baddeleyite (ZrO$_2$), interstitial Zr, charge +1, spin 1/2, about C1 symmetry, nucleus: Zr with 7 O at 2.13 to 2.44 Å and 2 Zr at 2.57 to 2.76 Å, part of the defect and with the most spin
functional: DD-PBE0 on HSE06 geometries
remark: hardly checked against measurements for such a metal; much of the isotropic part may be the PAW potential's error; the isotropic part is numerically unsure by about 3 MHz; the orbital term is left out, and may be large; the isotropic part lacks core polarization
a$_{iso}$(⁹¹Zr): -30.1 MHz